DFT results

formula	space group	case	method	remark	result
Ti₅Mn₄Co intermetallic	P4/mmm, no. 123	neutral Ti monovacancy (site 2 of 3), pure-element reservoirs, 40-atom supercell	DFT-PBEsol	-	defect formation enthalpy ΔHf 4.52 eV
S1 Se1 Sn1 Zn1	-	free-standing 2D crystal	DFT (LDA)	doubtful	CBM depth below vacuum 4.21 eV
ZrPtSi	P63mc	(10-10) surface, 10.9 Å film	HSE12s	-	calculated bandgap 0.00 eV
Cs₂RbGaF₆ (cesium rubidium gallium fluoride)	Fm-3m, no. 225	(110) surface, slab thickness = 9.7 Å	HISS	-	calculated lowest direct band-gap energy E_dir 7.881 eV
Ba2SrCr2O8	R3m	-	DFT (r2SCAN)	-	N(E) within ~0.4 eV of EF 0.390 states/eV per atom; spin polarization ratio near the Fermi energy 100 %; max. atomic spin moment ms 0.907 μ_B
Pt₂PdGe (platinum palladium germanide)	Fmmm, no. 69	substitutional Sn on the Ge site, site fraction 1/8	MS-PBEl	-	N(E) within ~0.4 eV of EF 0.355 states/eV per atom
alpha-cristobalite GeO₂	-	neutral Ge monovacancy, cell size N_atoms = 24	DFT (LDA)	-	calculated highest occupied to lowest unoccupied eigenvalue gap 1.098 eV
CrPd3Au2	P2/m	Pt substituting for Pd (next to 6 Au, 2 Cr and 4 Pd), 1 in 12	DFT (LDA)	doubtful: it includes the strain energy of another functional's geometry	substitutional energy 0.08 eV
Ba3In2Bi4	-	(010) film, about 7 Å thick (on the ordered crystal's own axes), with Al for the outermost In	hybrid DFT (HSE06)	-	calculated bandgap 0.42 eV
MgInGaO₄ (magnesium indium gallium oxide)	Imma, no. 74	substitutional Zn on the In site, site fraction 1/4	DFT-PBEsol	-	net spin magnetic moment per cell 0.999 μ_B; max. atomic spin moment ms 0.146 μ_B
Cu2 Ge1 Mn1 S4	Pmn2₁, no. 31	neutral Ge antisite on the Mn site, pure-element reservoirs, 32-atom supercell	hybrid DFT (HSE06)	doubtful: it includes the strain energy of another functional's geometry	defect formation enthalpy ΔHf 2.88 eV
FeP4	C2221	(110) surface, 8.9 Å film	DFT (LDA)	doubtful: it includes the strain energy of another functional's geometry	surface energy σ 1.62 J/m²
Fe₅Co₃ intermetallic	I4/mmm, no. 139	(100) surface, slab thickness = 9.9 Å	DFT (r2SCAN)	-	work function φ 4.88 eV
(110)-oriented O4 Si1 Sr2 surface	P2₁/m, no. 11	slab thickness = 7.7 Å	HISS	-	calculated lowest direct band-gap energy E_dir 4.484 eV
Cr4GeC2As	P-6m2	(11-20) surface, 7.3 Å film	DFT-PBEsol	-	surface energy σ 2.27 J/m²
Nb4Rh	R-3m	neutral Rh vacancy, 35-atom cell	hybrid DFT (HSE06)	-	N(E) within ~0.4 eV of EF 0.665 states/eV per atom
Zr₂S₃ (zirconium sulfide)	R-3, no. 148	-	vdW-DF3-opt1	-	N(E) within ~0.4 eV of EF 0.461 states/eV per atom
Au₂AgZn intermetallic	P4/mmm, no. 123	-	DFT-PBEsol	without LO-TO splitting	highest Γ-point phonon frequency 177 1/cm
LiSc₂TaO₆ (lithium scandium tantalum oxide)	R3, no. 146	-	HISS	-	calculated widest band gap in the vicinity of the Fermi level 6.848 eV; calculated highest occupied to lowest unoccupied eigenvalue gap 6.848 eV
Fe₃CoNi₁₂ intermetallic	Amm2, no. 38	-	HISS	-	max. atomic spin moment ms 3.541 μ_B
MnMoP₂ (manganese molybdenum phosphide)	P6₃/mmc, no. 194	-	HSE12	-	N(E) within ~0.2 eV of EF 0.258 states/eV per atom; spin polarization ratio near the Fermi energy -50.91 %; max. atomic spin moment ms 2.991 μ_B
Ta₄Nb intermetallic	I4/m, no. 87	neutral Ta antisite on the Nb site, cell size N_atoms = 25	HSE12s	-	N(E) within ~0.4 eV of EF 1.131 states/eV per atom
Ga2 S1 Te1	C2/m, no. 12	free-standing 2D crystal, number of layers: 2	HISS	-	calculated bandgap 2.13 eV
Hf₄VC₅ (hafnium vanadium carbide)	R-3m, no. 166	neutral C monovacancy (site 1 of 3), cell size N_atoms = 30	DFT (r2SCAN)	-	mean radial displacement of the defect's first coordination shell (positive outward) 0.096 Å; maximum change in position of a host atom 0.101 Å